DFT results

When the etch step (*Si)SiF3 + H2O(g) → *SiH + SiF3(OH)(g) (H2O breaking the last Si-Si back bond; once the site has reacted with 2 F2) on F-terminated Si(100)-(2×1) (one F per dimer atom) (cell area 1.18 nm²) is calculated with HSE06-D3(BJ)//r²SCAN+rVV10 with a CCSD(T) cluster correction (remark: not checked against measurements), the adsorption energy before reaction (negative if bound) is -0.30 eV.

When the etch step (*O)2HfF2 + HF(g) → (*O)HfF3 + *OH (HF breaking the Hf-O back bond; once the site has reacted with 1 HF; Hf in place of the reacting Si atom; the site also has a dative bond to *OH) on low-cristobalite SiO$_2$(101) carrying 4.9 single silanol (≡Si–OH) sites per nm² (cell area 1.63 nm²) is calculated with HSE06-D3(BJ)//r²SCAN+rVV10 (remark: not checked against measurements), the adsorption energy before reaction (negative if bound) is -0.58 eV and the reaction energy (from the separated reactants to the product) is -0.44 eV.

When the reaction SiH3CH3(g) + H* → SiH2CH3* + H2(g) (exchange with a surface group; the two bonds swap partners) at a surface Ge atom next to Ge on H-covered Si(001)-2×1 (2.36 nm² cell) is calculated with rev-vdW-DF2//r²SCAN+rVV10 (remark: not checked against measurements), the adsorption energy before reaction (negative if bound) is -0.26 eV, the reaction energy (from the separated reactants to the separated products) is -0.39 eV, the reaction energy (from the separated reactants to the adsorbed products, before desorption) is -0.43 eV and the desorption energy of the gaseous product is 0.04 eV.

When the reaction N-H* + InMe3 → N-InMe2* + CH4 (first ligand exchange) on β-Si$_3$N$_4$(0001) bearing 6.0 NH$_2$ groups and 6.0 NH groups per nm² (1.50 nm² supercell) is calculated with RPBE//r²SCAN+rVV10 (remark: not checked against measurements), the adsorption energy before reaction (negative if bound) is -0.10 eV, the reaction energy (from the separated reactants to the separated products) is -0.36 eV, the reaction energy (from the separated reactants to the separated products, at the best site found) is -0.05 eV, the reaction energy (from the separated reactants to the adsorbed products, before desorption) is -0.20 eV and the desorption energy of the gaseous product is -0.16 eV.